We ran HISS on an H2O impurity (one molecule, intact or as two OH) in amorphous 2:1:1 In-Ga-Zn oxide (at a site beside a void where it rests at charge 0 as two hydroxyls, with O bonded to Ga at 1.99 Å, In at 2.17 Å, In at 2.49 Å, and O bonded to In at 2.04 Å, In at 2.15 Å) (remark: a learned potential made the glass; not checked against measurements, and a related check on crystals missed; one site in one model) and found that its total energy of the two-hydroxyl configuration minus that of the molecular configuration is -0.69 eV. When an H2O impurity (one molecule, intact or as two OH) in amorphous 1:3:2 In-Ga-Zn oxide (at a site beside a void where it rests at charge 0 as two hydroxyls, with O bonded to Ga at 1.91 Å, Zn at 2.05 Å, and O bonded to Zn at 2.03 Å, Zn at 2.06 Å, In at 2.17 Å) is calculated with HSE06 (relaxed in HSE06) (remark: a learned potential made the glass; not checked against measurements, and a related check on crystals missed; one site in one model; includes a lasting rearrangement of the glass), the total energy of the two-hydroxyl configuration minus that of the molecular configuration is -1.34 eV. When an H2O impurity (one molecule, intact or as two OH) in amorphous 3:1:2 In-Ga-Zn oxide (at a site beside a void where it rests at charge 0 as two hydroxyls, with O bonded to Ga at 2.10 Å, In at 2.31 Å, In at 2.42 Å, and O bonded to Ga at 1.93 Å, In at 2.12 Å, Zn at 2.40 Å) is calculated with r2SCAN meta-GGA (remark: a learned potential made the glass; not checked against measurements, and a related check on crystals missed; one site in one model; includes a lasting rearrangement of the glass), the total energy of the two-hydroxyl configuration minus that of the molecular configuration is -0.96 eV. When an H2O impurity (one molecule, intact or as two OH) in amorphous 4:2:3 In-Ga-Zn oxide (at a site beside a void where it rests at charge 0 as two hydroxyls, with O bonded to In at 2.21 Å, In at 2.24 Å, Zn at 2.44 Å, and O bonded to In at 2.17 Å, In at 2.21 Å) is calculated with r2SCAN meta-GGA (remark: a learned potential made the glass; not checked against measurements, and a related check on crystals missed; one site in one model), the total energy of the two-hydroxyl configuration minus that of the molecular configuration is -0.45 eV. When an H2O impurity (one molecule, intact or as two OH) in amorphous 1:1:2 In-Ga-Zn oxide (at a site beside a void where it rests at charge 0 as two hydroxyls, with O bonded to Ga at 1.88 Å, In at 2.18 Å, and O bonded to Zn at 1.99 Å, Ga at 2.06 Å, Zn at 2.09 Å) is calculated with HSE06 hybrid DFT (remark: a learned potential made the glass; not checked against measurements, and a related check on crystals missed; one site in one model), the total energy of the two-hydroxyl configuration minus that of the molecular configuration is -0.40 eV. We ran HSE06 hybrid DFT on an H2O impurity (one molecule, intact or as two OH) in amorphous 2:1:2 In-Ga-Zn oxide (at a site beside a void where it rests at charge 0 as two hydroxyls, with O bonded to Zn at 2.09 Å, In at 2.25 Å, In at 2.29 Å, and O bonded to Zn at 1.95 Å, In at 2.30 Å) (remark: a learned potential made the glass; not checked against measurements, and a related check on crystals missed; one site in one model) and found that its total energy of the two-hydroxyl configuration minus that of the molecular configuration is -0.12 eV. We ran HSE06 (relaxed in HSE06) on one absorbed water molecule (undissociated or split into a hydroxyl pair) in amorphous InGaZnO4 prepared at a cooling rate of 270 K/ps (at a site beside a void where it rests at charge 0 as two hydroxyls, with O bonded to Zn at 2.00 Å, Zn at 2.06 Å, Ga at 2.11 Å, and O bonded to Zn at 2.06 Å, In at 2.11 Å) (remark: a learned potential made the glass; not checked against measurements, and a related check on crystals missed; one site in one model) and found that its total energy of the two-hydroxyl configuration minus that of the molecular configuration is -0.16 eV. We ran DD-PBE0 on an H2O impurity (one molecule, intact or as two OH) in amorphous 2:1:3 In-Ga-Zn oxide (at a site beside a void where it rests at charge 0 as two hydroxyls, with O bonded to Zn at 2.08 Å, In at 2.20 Å, In at 2.30 Å, and O bonded to Zn at 2.00 Å, Zn at 2.01 Å, Zn at 2.31 Å) (remark: a learned potential made the glass; not checked against measurements, and a related check on crystals missed; one site in one model; includes a lasting rearrangement of the glass) and found that its total energy of the two-hydroxyl configuration minus that of the molecular configuration is -0.48 eV. When an H2O impurity (one molecule, intact or as two OH) in amorphous 10:1:1 In-Ga-Zn oxide (at a site beside a void where it rests at charge 0 as two hydroxyls, with O bonded to In at 2.12 Å, In at 2.14 Å, and O bonded to In at 2.12 Å, In at 2.18 Å) is calculated with DD-PBE0 (remark: a learned potential made the glass; not checked against measurements, and a related check on crystals missed; one site in one model), the total energy of the two-hydroxyl configuration minus that of the molecular configuration is -0.73 eV. We ran HSE06 hybrid DFT on an H2O impurity (one molecule, intact or as two OH) in amorphous 5:1:6 In-Ga-Zn oxide (mean over sites beside voids) (remark: a learned potential made the glass; not checked against measurements, and a related check on crystals missed) and found that its total energy of the two-hydroxyl configuration minus that of the molecular configuration is -0.52 eV. When one added water molecule (whole or as two hydroxyls) in amorphous In-Ga-Zn oxide (In:Ga:Zn = 2:3:1) (at a site beside a void where it rests at charge 0 as two hydroxyls, with O bonded to In at 2.09 Å, In at 2.21 Å, and O bonded to Zn at 1.94 Å, In at 2.14 Å) is calculated with DD-PBE0 (remark: a learned potential made the glass; not checked against measurements, and a related check on crystals missed; one site in one model), the total energy of the two-hydroxyl configuration minus that of the molecular configuration is -0.57 eV. We ran DD-PBE0 on an H2O impurity (one molecule, intact or as two OH) in amorphous 3:1:1 In-Ga-Zn oxide (at a site beside a void where it rests at charge 0 as two hydroxyls, with O bonded to Ga at 1.89 Å, In at 2.23 Å, and O bonded to Ga at 1.97 Å, In at 2.23 Å) (remark: a learned potential made the glass; not checked against measurements, and a related check on crystals missed; one site in one model) and found that its total energy of the two-hydroxyl configuration minus that of the molecular configuration is -0.29 eV. We ran HSE06 hybrid DFT on one added water molecule (whole or as two hydroxyls) in amorphous Ga-Zn oxide (Ga:Zn = 1:5) (at a site beside a void where it rests at charge 0 as two hydroxyls, with O bonded to Zn at 1.94 Å, Zn at 2.01 Å, Zn at 2.36 Å, and O bonded to Zn at 2.12 Å, Zn at 2.13 Å, Zn at 2.14 Å) (remark: a learned potential made the glass; not checked against measurements, and a related check on crystals missed; one site in one model) and found that its total energy of the two-hydroxyl configuration minus that of the molecular configuration is -0.76 eV. We ran r2SCAN meta-GGA on an H2O impurity (one molecule, intact or as two OH) in amorphous 4:1:1 In-Ga-Zn oxide (at a site beside a void where it rests at charge 0 as two hydroxyls, with O bonded to In at 2.17 Å, In at 2.22 Å, In at 2.26 Å, and O bonded to In at 2.24 Å, In at 2.24 Å) (remark: a learned potential made the glass; not checked against measurements, and a related check on crystals missed; one site in one model; includes a lasting rearrangement of the glass) and found that its total energy of the two-hydroxyl configuration minus that of the molecular configuration is -0.40 eV. When one added water molecule (whole or as two hydroxyls) in amorphous In-Ga-Zn oxide (In:Ga:Zn = 5:1:3) (at a site beside a void where it rests at charge 0 as two hydroxyls, with O bonded to Zn at 2.03 Å, In at 2.22 Å, In at 2.31 Å, and O bonded to In at 2.13 Å, In at 2.16 Å, In at 2.43 Å) is calculated with HSE06 (relaxed in HSE06) (remark: a learned potential made the glass; not checked against measurements, and a related check on crystals missed; one site in one model), the total energy of the two-hydroxyl configuration minus that of the molecular configuration is -1.46 eV. We ran HISS on an H2O impurity (one molecule, intact or as two OH) in amorphous 1:3:6 In-Ga-Zn oxide (at a site beside a void where it rests at charge 0 as two hydroxyls, with O bonded to Zn at 2.02 Å, Zn at 2.12 Å, In at 2.28 Å, and O bonded to Zn at 1.97 Å, Ga at 1.99 Å) (remark: a learned potential made the glass; not checked against measurements, and a related check on crystals missed; one site in one model) and found that its total energy of the two-hydroxyl configuration minus that of the molecular configuration is -0.35 eV. When an H2O impurity (one molecule, intact or as two OH) in amorphous 1:1:4 In-Ga-Zn oxide (at a site beside a void where it rests at charge 0 as two hydroxyls, with O bonded to Zn at 1.97 Å, Zn at 1.98 Å, Zn at 2.00 Å, and O bonded to Zn at 1.88 Å, Zn at 2.10 Å, Ga at 2.14 Å) is calculated with DD-PBE0 (remark: a learned potential made the glass; not checked against measurements, and a related check on crystals missed; one site in one model; includes a lasting rearrangement of the glass), the total energy of the two-hydroxyl configuration minus that of the molecular configuration is -0.31 eV. We ran HSE06 hybrid DFT on one added water molecule (whole or as two hydroxyls) in amorphous In-Ga oxide (In:Ga = 3:1) (at a site beside a void where it rests at charge 0 as two hydroxyls, with O bonded to In at 2.15 Å, In at 2.24 Å, In at 2.39 Å, and O bonded to In at 2.24 Å, In at 2.27 Å) (remark: a learned potential made the glass; not checked against measurements, and a related check on crystals missed; one site in one model) and found that its total energy of the two-hydroxyl configuration minus that of the molecular configuration is -0.29 eV. We ran HSE06 hybrid DFT on one added water molecule (whole or as two hydroxyls) in amorphous In-Ga oxide (In:Ga = 1:2) (at a site beside a void where it rests at charge 0 as two hydroxyls, with O bonded to Ga at 1.84 Å, Ga at 1.94 Å, and O bonded to Ga at 1.93 Å, Ga at 2.01 Å) (remark: a learned potential made the glass; not checked against measurements, and a related check on crystals missed; one site in one model) and found that its total energy of the two-hydroxyl configuration minus that of the molecular configuration is -0.92 eV. When a-In2O3 + 1 H2O (incorporated molecularly or as 2 OH) (at a site beside a void where it rests at charge 0 as two hydroxyls, with O bonded to In at 2.19 Å, In at 2.20 Å, In at 2.62 Å, and O bonded to In at 2.21 Å, In at 2.23 Å) is calculated with HISS (remark: a learned potential made the glass; not checked against measurements, and a related check on crystals missed; one site in one model), the total energy of the two-hydroxyl configuration minus that of the molecular configuration is -0.26 eV. When one added water molecule (whole or as two hydroxyls) in amorphous In-Zn oxide (In:Zn = 5:1) (at a site beside a void where it rests at charge 0 as two hydroxyls, with O bonded to Zn at 2.00 Å, In at 2.27 Å, In at 2.28 Å, and O bonded to Zn at 2.10 Å, In at 2.20 Å, In at 2.22 Å) is calculated with r2SCAN meta-GGA (remark: a learned potential made the glass; not checked against measurements, and a related check on crystals missed; one site in one model), the total energy of the two-hydroxyl configuration minus that of the molecular configuration is -0.79 eV. We ran r2SCAN meta-GGA on one added water molecule (whole or as two hydroxyls) in amorphous In-Zn oxide (In:Zn = 1:1) (at a site beside a void where it rests at charge 0 as two hydroxyls, with O bonded to Zn at 1.98 Å, Zn at 2.08 Å, In at 2.32 Å, and O bonded to Zn at 2.03 Å, Zn at 2.03 Å, In at 2.24 Å) (remark: a learned potential made the glass; not checked against measurements, and a related check on crystals missed; one site in one model; includes a lasting rearrangement of the glass) and found that its total energy of the two-hydroxyl configuration minus that of the molecular configuration is -1.57 eV. We ran HSE06 (relaxed in HSE06) on a-Ga2O3 + 1 H2O (incorporated molecularly or as 2 OH) (at a site beside a void where it rests at charge 0 as two hydroxyls, with O bonded to Ga at 1.88 Å, Ga at 1.95 Å, and O bonded to Ga at 1.99 Å, Ga at 2.03 Å) (remark: a learned potential made the glass; not checked against measurements, and a related check on crystals missed; one site in one model; includes a lasting rearrangement of the glass) and found that its total energy of the two-hydroxyl configuration minus that of the molecular configuration is -0.39 eV. When an H2O impurity (one molecule, intact or as two OH) in amorphous 1:4:1 In-Ga-Zn oxide (at a site beside a void where it rests at charge 0 as two hydroxyls, with O bonded to In at 2.10 Å, In at 2.20 Å, and O bonded to Zn at 1.97 Å, In at 2.16 Å) is calculated with DD-PBE0 (remark: a learned potential made the glass; not checked against measurements, and a related check on crystals missed; one site in one model), the total energy of the two-hydroxyl configuration minus that of the molecular configuration is -0.45 eV.